{"compound": "L11 PtCu", "space_group": "R3̄m, no. 166", "method": "HSE06 hybrid DFT", "remark": "not checked against measurements", "product ρλ of resistivity and mean free path (constant mean free path, along a) [×10⁻¹⁶ Ω m²]": 6.85, "product ρλ of resistivity and mean free path (constant mean free path, along c) [×10⁻¹⁶ Ω m²]": 15.7, "product ρλ of resistivity and mean free path (constant mean free path, averaged over directions) [×10⁻¹⁶ Ω m²]": 8.43}
{"compound": "Al₇BN₈", "space_group": "Cm, no. 8", "system": "Mo substitutional on B (Mo_B), atomically ordered alloy, growth limit most favourable to defect formation, molybdenum and boron chemical potentials of 0 and -1.66 eV, respectively, measured from the elements", "method": "r2SCAN with HSE06 band edges", "remark": "the host itself is unstable; the chemical potentials are unsure; not checked against measurements", "formation energy with Fermi level in mid gap [eV]": -0.20}
{"compound": "ordered Ga₀.₁₂₅Al₀.₈₇₅N", "space_group": "Cm, no. 8", "system": "Ru substitutional on Al (Ru_Al), ordered compound, not a random alloy, Wyckoff site 4b, 4 × N at d_avg = 1.89 Å", "method": "HSE06 hybrid DFT", "emission width at 300 K (hole capture at charge 0) [eV]": 0.60}
{"compound": "amorphous HfO2 between TiN(001) electrodes with 5.2 more O per nm²", "system": "N atom (bonded to 5 Ti at 2.05 to 2.17 Å; 3.5 Å from the defect's centre; in the electrode's outer plane) at Al on Hf's site (3.1 Å into the amorphous HfO2 from the electrode's outer plane) in a stack", "method": "PBEsol ΔSCF on r2SCAN geometries", "remark": "atoms' shifts narrowly missed their lab check; one small model of the interface; the stack has a lower, rebuilt form; includes a wider rearrangement of the stack", "core-level N 1s binding energy (from the Fermi level, calibrated to one measured line) [eV]": 396.64, "core-level N 1s binding-energy shift (relative to the mean line inside the electrode without the defect) [eV]": -0.86, "initial-state part of the N 1s shift (relative to the mean line inside the electrode without the defect) [eV]": -0.77, "final-state (screening) part of the N 1s shift (relative to the mean line inside the electrode without the defect) [eV]": -0.09}
{"compound": "tetragonal HfO₂ in P42/nmc with Y at 6.25% of the cation sites, compensating O vacancies at 1.56% and non-compensating O vacancies at 3.12% of the O sites", "system": "zero stress, one Hf₃₀Y₂O₆₁ special quasirandom structure (SQS)", "method": "HSE06 hybrid DFT", "remark": "not checked against measurements; the tetragonal cell is distorted, and is tetragonal only on average", "computed band gap (counting any defect levels) [eV]": 2.00}
{"compound": "non-crystalline In–Ga–Zn oxide with [In]:[Ga]:[Zn] = 1:4:1", "system": "Ga atom (neighbours O at 1.83, 1.88 and 1.95 Å; H at 1.57 and 1.98 Å; nearest metal Zn at 3.02 Å; 1.57 Å from the defect) at an O vacancy holding two H (charge 0; as two H on metals; the missing O was bonded to 3 Ga; nearest metals Ga at 1.8 Å, Ga at 2.0 Å, Ga at 2.4 Å, Ga at 2.8 Å and Zn at 3.2 Å)", "method": "r2SCAN ΔSCF", "remark": "not checked against measurements; a learned potential made the glass", "core-level Ga 2p binding-energy shift (relative to its element's mean in the defect-free film) [eV]": -0.12}
{"compound": "the gas-phase dissociative electron attachment e⁻ + Hf(NCO)4 → Hf(NCO)3 + NCO⁻", "method": "PBE0-D3(BJ)//ωB97X-D3(BJ)", "remark": "not checked against measurements", "thermochemical threshold energy at 0 K [eV]": 2.08}
{"compound": "monoanion [Nb(C₆H₅O₇)(OH)₃]⁻ in water solution", "system": "distorted octahedral, singlet, ligand bound by 1 alcohol O and 2 carboxyl O, protonated at carboxyl O; ligand, in any protonation state: citrate", "method": "ωB97M-V/SMD//B3LYP-D4 with no outer waters", "intrinsic atomic orbital charge on Nb [e]": 1.89, "intrinsic atomic orbital charge on the citrate ligand [e]": -1.84, "mean intrinsic atomic orbital charge per hydroxide ligand [e]": -0.35, "intrinsic atomic orbital charge on the most positive H [e]": 0.421}
{"compound": "Al on the Hf sublattice paired with a missing O atom at the 180° ferroelectric domain wall on (010) in polar orthorhombic (Pca2₁) HfO₂", "system": "no sign change of the tetragonal X_2⁻ mode, polar layers in register, net charge +1, defect at fractional positions (0, 0, 0) and (-0.25, -0.25, -0.25) of the nonpolar parent, O site with CN = 3, wall area 53 Å² per defect, wall migration by the shift-inside path (O stays in its cation tetrahedron)", "method": "HSE06 on r2SCAN+rVV10 geometries", "remark": "not checked against measurements", "barrier for the same area of wall without the defect [eV]": 0.254}
{"compound": "LuCuSb₂", "space_group": "P4/nmm, no. 129", "system": "DFT-r2SCAN optimised crystal structure", "method": "LAK + Boltzmann transport with a constant mean free path", "remark": "not checked against measurements", "transverse orbital magnetoresistance Δρ/ρ (averaged over three axes, with field times mean free path at 100 T nm) [%]": 3.0, "transverse orbital magnetoresistance Δρ/ρ (averaged over three axes, with field times mean free path at 1000 T nm) [%]": 62, "longitudinal orbital magnetoresistance Δρ/ρ (averaged over three axes, with field times mean free path at 100 T nm) [%]": 2.0, "longitudinal orbital magnetoresistance Δρ/ρ (averaged over three axes, with field times mean free path at 1000 T nm) [%]": 30}
{"compound": "amorphous InGaZnO₄ quenched at 3 K/ps", "system": "O atom (bonded to 2 In and 1 Ga; 3.50 Å from the defect) at an O vacancy (charge +2; the missing O was bonded to 3 In; nearest metals In at 2.3 Å, In at 2.6 Å, In at 2.7 Å, Ga at 2.8 Å and Ga at 3.1 Å)", "method": "LAK on r2SCAN geometries", "remark": "such values missed their lab check; a learned potential made the glass", "quadrupole coupling C_Q of ¹⁷O [MHz]": 4.51}
{"compound": "zinc-blende ZnTe", "system": "Cr substitutional on Zn (Cr_Zn), at the chemical-potential limit giving the lowest formation energy, Δμ(Cr) = 0 eV, Δμ(Zn) = -0.26 eV (elemental references)", "method": "r2SCAN+rVV10 with HSE06 band edges", "remark": "a lower state may be missing; the defect may not keep this charge in a larger cell; not checked against measurements", "formation energy with Fermi level at valence band top (charge +2) [eV]": 1.08}
{"compound": "the gas-phase ion-pair formation e⁻ + SiPhF2 → SiPhF⁺ + F⁻ + e⁻", "method": "PBE0-D3(BJ)//ωB97X-D3(BJ)", "remark": "not checked against measurements", "thermochemical threshold energy at 0 K [eV]": 10.02}
{"compound": "dried amorphous SiO₂ with 1.4 × 10¹⁴ free OH/cm² and strained, exposed surface Si", "system": "reaction Si2H6 → SiH2(SiH3)* + H* (opening one of the surface's Si-O bonds), supercell area of 1.45 nm²", "method": "optB88-vdW//r2SCAN+rVV10", "remark": "r2SCAN+rVV10 missed its lab check on barriers; one patch of a glass that a learned potential made; the slab has a lower form", "transition-state energy (relative to the separated reactants) [eV]": -0.23}
{"compound": "amorphous SiBCN with 8 at.% H (Si₂₈B₂₄N₅₄C₈H₁₀ model)", "system": "reaction B-C + H2 → B-H + H-C of one molecule with one B-C bond, at one representative 1.61 Å B–C bond, attacked B coordinated by 2 N and 1 C, leaving C by 1 B and 3 Si at 102°, 110° and 132° to that bond", "method": "r2SCAN on r2SCAN+rVV10 geometries", "remark": "not checked against measurements; the glass is a bond-switching model; this glass's gap and easiest reactions may be those of defects", "energy of the molecule beside the bond before it reacts (relative to the free gas and the empty glass) [eV]": -0.06}
{"compound": "amorphous HfOF₂", "system": "reaction Hf* + 4 F* + SiCl4(g) → Hf vacancy + HfF3Cl(g) + SiFCl3(g) at a top Hf atom (originally bonded to 6 F), cell area 1.39 nm²", "method": "r2SCAN+rVV10", "remark": "this method missed its lab check on which materials etch; one site of one small amorphous model", "overall reaction energy per atom removed [eV]": 2.59}
{"compound": "gas-phase ion-pair formation e⁻ + GaCl(OMe) → Ga(OMe)⁺ + Cl⁻ + e⁻", "method": "CCSD(T)//ωB97X-D3(BJ)", "remark": "not checked against measurements", "thermochemical threshold energy at 0 K [eV]": 7.68}
{"compound": "Ti", "space_group": "P63/mmc", "system": "randomly placed P atoms on Ti sites, 6.2 per 100 lattice sites", "method": "DFT (PBEsol)", "remark": "many defects may have changed form on relaxing; a cell changed shape, which a film might not allow", "root-mean-square displacement of the atoms from their lattice sites [Å]": 0.27, "largest principal strain against the perfect crystal at equal volume (in any cell, uncertain by up to 2 points) [%]": 5.1}
{"compound": "short-circuited SrNbO₃/PbZr₀.₅Ti₀.₅O₃/SrNbO₃ (001) capacitor with a tetragonal P4mm film and SrO-terminated electrodes", "system": "17 cation planes thick, ending in (Zr,Ti)O2, ordered alloy, cubic perovskite SrNbO3 strained to fit the film, abrupt single-domain model", "method": "r2SCAN+rVV10", "remark": "this method missed its lab check; sensitive to the k-mesh; carriers spilled into the film in r2SCAN+rVV10, so barriers and fields reflect a pinned band edge, not the interface; includes any change in the interface's bonding", "change in the electron barrier on polarization switching (pointing away from the electrode minus toward it) [eV]": 0.87, "change in the electron barrier on polarization switching (pointing away from the electrode minus toward it, scaled to a thick film) [eV]": 0.97, "effective screening length [Å]": 0.051}
{"compound": "WSi₂", "space_group": "I4/mmm, no. 139", "system": "C11b crystal, (110)[11̄1] shear loading, hydrostatic confining pressure held at 8 GPa, other stresses relaxed, stress and strain exclude the hydrostatic preload", "method": "r2SCAN meta-GGA", "remark": "not checked against measurements", "ideal shear strength (first peak of the true stress) [GPa]": 33.7, "engineering shear strain at the peak stress [%]": 24.5}
{"compound": "pristine (100) face of TiN", "system": "ordered monolayer of the phosphonic acid C4H11O3P (R-PO(OH)2 → RPO3* + H2, R = butyl)", "method": "optB88-vdW on rev-vdW-DF2 geometries", "remark": "not checked against measurements; a small difference, which magnifies errors", "reaction energy per added molecule (on going from 3.20 to 3.74 per nm², negative if favourable) [eV]": -1.0, "reaction energy per added molecule (on going from 3.74 to 4.48 per nm², negative if favourable) [eV]": -2.8}
{"compound": "the gas-phase addition MoO2Br2 + SiH4 → Mo(SiH3O)(OH)Br2", "method": "PW6B95-D3(BJ)//ωB97X-D3(BJ)", "remark": "not checked against measurements", "activation enthalpy at 298 K (from separated reactants, singlet path) [kJ/mol]": 160.6}
{"compound": "HfZrO4", "space_group": "Pc", "system": "Al on Zr's site next to Al on Zr's site, polar orthorhombic phase, Hf and Zr in alternate (001) planes, charge -2, atom: Al with 6 O at 1.85 to 2.20 Å, part of the defect", "method": "PBEsol ΔSCF on r2SCAN geometries", "remark": "such values missed their lab check, which had only other elements", "core-level Al 2p binding-energy shift (relative to Al on Hf's site at charge -1) [eV]": -0.47}
{"compound": "clean anatase TiO₂(101) surface", "system": "ordered monolayer of the phosphonic acid C12H27O3P (R-PO(OH)2 → RPO3H* + H*, R = dodecyl, H* on a surface anion), packing density 3.45 molecules/nm², 2 per supercell", "method": "rev-vdW-DF2", "remark": "this kind of calculation missed its lab check; such changes were mostly too negative", "change in work function on coating (the step in the vacuum level, with no band bending) [eV]": -1.34}